At the LAK level, TaZn₂ [P6₃/mmc] (geometry optimized at the r²SCAN level) shows a G/A (ballistic) across (0001) of 0.331 ×10¹⁵ S/m², a G/A (ballistic) across (10-10) of 0.260 ×10¹⁵ S/m², a G/A (ballistic) across (11-20) of 0.254 ×10¹⁵ S/m² and a G/A (ballistic) across (10-11) of 0.279 ×10¹⁵ S/m².
According to r2SCAN, Ga migration by the vacancy mechanism in diamond cubic Si [Fd-3m] (path: the lowest for long-range travel, on Si's site, paired with a vacancy of Si, charge 0) (remark: this method missed its lab check) has a ΔP_min, lowest principal value of the transition-state elastic dipole tensor less the orientational average of the ground-state one (P > 0 for expansion) of -16.9 eV, an intermediate principal component of the activation elastic dipole, saddle point minus orientation-averaged ground state (positive if it expands the crystal) of -8.0 eV and a largest principal value of the saddle-point elastic dipole tensor relative to the orientationally averaged ground-state dipole tensor (positive for lattice expansion) of 1.9 eV.
According to r2SCAN+rVV10//rev-vdW-DF2, the reaction CHNH* → CNH* + H* on Si-terminated IrSi(011) (axes b < a < c) (remark: not checked against measurements) has a ΔEr (each adsorbed species calculated separately) of 0.46 eV.
According to transition-state theory on r2SCAN+rVV10, the reaction O-[C3H9Si]* + SiH2(NEt2)2 → O-SiH2(NEt2)* + [C3H9Si]NEt2 (SiH2(NEt2)2 = bis(diethylamino)silane) at a full inhibitor layer of (dimethylamino)trimethylsilane (bound by SiMe3(NMe2) + H* → SiC3H9* + C2H7N; 0.7 per nm²) on methylated amorphous SiO2 (a model of SiOCH), with 2.8 Si-CH3 and 1.4 OH per nm² (1.45 nm² cell, gas at 10 Pa) (remark: not checked against measurements; an unconfirmed saddle; one patch of a glass that a learned potential made; the slab may have a lower form; with estimated vibrations) has a lg(A/s⁻¹) for the forward reaction of the adsorbed reactant, T = 250 °C of 11.4 and a log10 of the rate constant from the adsorbed state in s⁻¹ at 250 °C of -6.3.
At the RPBE level, the (30-32) twin–matrix interface in WC-type WC (remark: not checked against measurements) shows a work of separation into two free surfaces of 3.74 J m-2.
At the DD-r2SCAN level, a substitutional iridium impurity at the hafnium site in monoclinic HfO₂ (spin magnetic moments of 0 and 1 μB in charge states -1 and -2, respectively) (remark: a lower electronic state was found; one charge is never the lowest (negative U); such values missed their lab check) shows a vertical electron photoionization energy of the defect in charge state -2 of 4.80 eV.
At the rev-vdW-DF2//r2SCAN+rVV10 level, the reaction BuCCH → C6H9* + H* (by C-H scission, with the H going to the surface's N; BuCCH = 1-hexyne) on clean (100)-oriented TiN surface (A = 1.16 nm² per cell) (remark: r2SCAN+rVV10 missed its lab check on barriers) shows a ΔE‡ (from the adsorbed state) of 0.95 eV and a saddle-point energy relative to the isolated reactants of 0.16 eV.
According to r2SCAN+rVV10, cluster of 3 Ti atoms on Ta(110) (most stable configuration found, no reaction with the surface) (remark: this method missed its lab check) has an energy gain per atom on clustering of isolated adatoms (positive if clustering is favorable) of 0.22 eV, a single-atom removal energy, referenced to an isolated adatom on the surface of 0.44 eV, an E/atom above the bulk metal of 0.05 eV and a cohesive energy per atom of the adsorbed cluster, including its bonding to the surface, vs. free atoms (positive = bound) of 4.83 eV.
At the r2SCAN+rVV10 on rescaled rev-vdW-DF2 geometries level, Mg in place of one Nb atom in the top plane of the Nb(110) surface (remark: the same calculation in rev-vdW-DF2 missed its lab check on pure metals) shows a substitution energy E_sub (Mg on the Nb site, elemental solid reference states) of -0.19 eV and a segregation energy relative to the equivalent site 4.6 Å below the surface (negative if this site is favored) of -1.03 eV.
At the LDA level, monoclinic Hf₀.₅Zr₀.₅O₂ (P21/c) with 6.25% of its metal sites occupied by Ge and 1.56% of its O sites empty, the vacancies being uncompensated (σ = 0, single SQS configuration, Hf₁₅Zr₁₅Ge₂O₆₃) (remark: not checked against measurements) shows an energy referenced to the polar Pca21 structure of -38.1 meV per formula unit.
According to r2SCAN, interstitial O in amorphous In2O3 (at a site where it rests at charge 0 as a peroxide ion, with O bonded to In at 2.22 Å, In at 2.28 Å, In at 2.34 Å, and O bonded to In at 2.15 Å, In at 2.51 Å) (remark: a learned potential made the glass; not checked against measurements, and a related check on crystals missed; a single hole may be bound too weakly; one site in one model) has a trap depth Ec − Et (0/-1) of 0.08 eV, a trap depth Ec − Et (-1/-2) of 0.41 eV, an acceptor ionization energy (0/-1) of 1.02 eV and a trap level Et − Ev (-1/-2) of 0.68 eV.
At the PBE0-D3(BJ)/SMD//B3LYP-D4 level, the aqueous cleavage of the Si-O bond of SiF3-OSi(OH)F2 (a cluster model of SiO2) by acid hydrolysis with H3O⁺ (3 further explicit waters, etchant at 1 mol/L, an alternative to the lowest path found, associative path) (remark: this method missed its lab check; probably too high, as the hydronium must stay beside the bond) shows an effective activation Gibbs energy at 25 °C (maximum rise above the lowest preceding minimum, reactants included) of 71.9 kJ/mol.
At the RPBE level, the Al-doped (11-24)[1-100] symmetric tilt GB in hcp Ru (1 solute atom per 0.65 nm²) (remark: the same calculation in r2SCAN missed its lab check) shows a ΔE_seg for the most stable segregation site, bulk Ru substitutional reference (negative = attractive) of -0.51 eV.
According to r2SCAN+rVV10, ZrCp(NMe2)3 adsorbed on fluorinated wurtzite ZnO(10-10), with 11.9 F per nm² (coverage 0.50 per nm², intact) (remark: the surface is metastable, as it has a lower form; a bond of the surface opens) has a shortest Zr(adsorbate)-F(surface) bond length of 2.21 Å, a shortest N(adsorbate)-Zn(surface) bond length of 1.93 Å, a largest Zr-N bond length change, adsorbed minus free molecule of 0.290 Å, a largest Zr-C bond length change, adsorbed minus free molecule of -0.055 Å and a largest C-N bond length change, adsorbed minus free molecule of 0.035 Å.
At the r2SCAN+rVV10 level, a coherently strained Ag film on bare TiN(100) shows a misfit strain εm of the film, referenced to its own fcc (100) (tensile positive) of 3.6 %.
At the LAK on r2SCAN geometries level, an O atom (bonded to 2 In and 1 Ga; to 3 In and 1 Ga without the defect; 2.60 Å from the defect) at an O vacancy holding one H (charge +1; as H on metal; the missing O was bonded to 2 In and 1 Ga; nearest metals Ga at 1.8 Å, In at 2.6 Å, In at 2.6 Å, Ga at 2.9 Å and In at 3.6 Å) in amorphous In-Ga oxide (In:Ga = 3:1) (remark: such values missed their lab check; a learned potential made the glass) shows a ¹⁷O QCC (C_Q) of 3.93 MHz.
According to rev-vdW-DF2//r2SCAN+rVV10, the etch step *RhCl2 + *Cl → RhCl3(g) (the Rh is an adatom, and takes Cl from the terrace) on Rh(111) with 6.0×10¹⁴ Cl/cm² on its terrace (surface area of 0.99 nm² per cell) (remark: not checked against measurements; another form of the site takes a further ligand with no barrier; its electronic state is in doubt; r2SCAN+rVV10's magnetism here may be an artefact; the open-shell product is less sure) has an overall reaction energy to the desorbed products of 3.55 eV.
According to r2SCAN+rVV10 on rescaled r2SCAN geometries, hydrogen at an interstitial site in TiC [Fm-3m] (H₂ partial pressure of 1 bar, provided no compound precipitates) (remark: not checked against measurements) has a log₁₀ solubility of H (H/host atomic ratio) at 100 °C of -17.0, a log₁₀ solubility of H (H/host atomic ratio) at 400 °C of -10.8 and a log₁₀ solubility of H (H/host atomic ratio) at 800 °C of -8.0.
At the LAK on r2SCAN geometries level, an O atom (bonded to 3 Zn; 3.13 Å from the defect) at interstitial H (charge -1; as H on metal; nearest metals Ga at 1.6 Å, Zn at 2.0 Å, Zn at 2.8 Å, Zn at 2.9 Å and Zn at 3.1 Å) in a-GaZnO (Ga:Zn = 1:5) (remark: such values missed their lab check; a learned potential made the glass; usually not the lowest form at this charge; includes a lasting rearrangement of the glass) shows a ¹⁷O QCC (C_Q) of 4.09 MHz.
According to r2SCAN, F on O's site in amorphous In-Ga-Zn oxide (In:Ga:Zn = 1:3:2) (mean over sites) (remark: a learned potential made the glass; not checked against measurements) has an incorporation energy of ½F₂ into the O vacancy (initial charge 0, final charge +1, Fermi energy at the CBM, negative if exothermic) of -4.33 eV and an incorporation energy of ½F₂ into the O vacancy (initial charge +2, final charge +1, Fermi energy at the CBM, negative if exothermic) of -4.51 eV.
According to r2SCAN-D4//ωB97X-D3(BJ), the gas-phase ion-pair formation e⁻ + SnMeBr → SnMe⁺ + Br⁻ + e⁻ (remark: not checked against measurements) has a thermodynamic energy threshold E_thr at 0 K of 7.05 eV.
According to HISS, an O vacancy near the interface of amorphous HfO2 on amorphous In3GaZn2O8 (5.5 Å into the amorphous HfO2 from interface 1, at a site bonded to 4 Hf, Fermi level at the VBM of amorphous In3GaZn2O8, against O2 molecules) (remark: one site in one model; a nearby site is lower; a lower state of another sort isn't counted; a lower structure may be missing; not checked against measurements) has a formation energy (q = +2) of -1.20 eV.
According to ωB97X-D3(BJ), gaseous MoHCp2(OH) has a dipole moment μ of 2.47 D.
At the r2SCAN on r2SCAN+rVV10 geometries level, a surface Si atom (bonded to 3 Co and 3 Si, and to Cl of the adsorbate; level with the adsorbate-free surface's top heavy atom) beside reacted SiH2Cl2 (split into ClH2Si (on Co and Si) and Cl (on Co and Si)) on bare CoSi2(111), ending in a Si-Co-Si trilayer (coverage 0.91 per nm²) (remark: other products may be lower) shows a ground-state partial charge on Si from Bader analysis of 0.98 e and a Bader charge of Si with the core hole (hole charge included) of 0.01 e.